Calculated properties

| Formula | Space group | Case | Method | Remark | Binding energy of interstitial F to the vacancy (positive if they attract, without zero-point energy) [eV] | Binding energy of interstitial F to the vacancy (positive if they attract, with zero-point energy) [eV] |
|---|---|---|---|---|---|---|
| TiAl3 | No. 139 | fluorine trapped by the titanium vacancy, F coordinated by 3 Al | r2SCAN | not checked against measurements | 1.61 | 1.63 |